[r2SCAN+D3(BJ)] ScPdAuZn (F-43m, cubic): volume per atom = 16 Å^3/atom
[PET-OMat-S (machine-learned potential)] V3SiGe5 (C2, monoclinic): volume per atom = 14 Å^3/atom
[HSE06 hybrid DFT] Ba3Pt7B2 (C2/m, monoclinic), point defect V_Pt (q = 0) (13-fold site), 36 atoms per supercell, pure elements as reference (remark: doubtful: it includes the strain energy of another functional's geometry): E_f = 2.2 eV
[v2-sregTM] Ta3V3Nb (R-3, rhombohedral): calculated bandgap = 0.0 eV
[TASK] Zr2Ta3Ir (10-10) surface (P63/mmc, hexagonal), 9.5 Å thick film: D(E) averaged from about 0.2 eV below to about 0.2 eV above EF = 0.953 states/eV per atom
[GGA-PBEsol] D88 pentavanadium trisilicide, point defect Cr_V (8-fold site), 1 out of 20: D(E) averaged from about 0.4 eV below to about 0.4 eV above EF = 0.949 states/eV per atom
[GGA-PBEsol] Sn2Ge3C (100) surface (Imm2, orthorhombic), 3.9 Å thick film: EA = 4.0 eV
[mBEEF] V2W7 (P-3m1), Re substituting for W (next to 1 V and 7 W), 1 in 28: D(E) averaged from about 0.4 eV below to about 0.4 eV above EF = 0.429 states/eV per atom
[WC] BiAs3Se6 (010) surface (P21/m, monoclinic), 3.8 Å thick film: ionization potential = 5.1 eV
[HSE06 hybrid DFT] PtAl4Si (10-10) surface (R-3m, rhombohedral), 6.1 Å thick film: D(E) averaged from about 0.2 eV below to about 0.2 eV above EF = 0.297 states/eV per atom
[TM] Co3Pd2 (P63/mmc, hexagonal), point defect In_Pd, doped with 25% indium: D(E) averaged from about 0.4 eV below to about 0.4 eV above EF = 0.930 states/eV per atom, spin polarisation near the Fermi level = -62.86 %, total spin moment ms of the cell = 11.43 μB, maximum local spin moment = 1.991 μB
[HSE12s+SOC] TiMo3, (010) film, about 9 Å thick ({110} on the underlying cubic axes), with Nb for the outermost Ti: vacuum work function = 4.6 eV
[HSE12s] TaMnGe (10-10) surface (P-62m, hexagonal), 16.7 Å thick film (remark: doubtful: it includes the strain energy of another functional's geometry): surface energy = 2.5 J m⁻²
[HSE06 hybrid DFT] RbKAg2Te2 (P-3m1), Co substituting for Ag, 1 in 8 (remark: doubtful: it includes the strain energy of another functional's geometry): substitution energy = 0.4 eV
[HSE06 hybrid DFT] KLiZnTe2 (100) surface (I-4m2, tetragonal), 17.3 Å thick film: calculated bandgap = 2.1 eV
[GGA-PBEsol] Cs2SnCl4Br2 (I4/mmm, tetragonal), point defect O_Cl, 1 out of 16: total spin moment ms of the cell = 1 μB, maximum local spin moment = 0.582 μB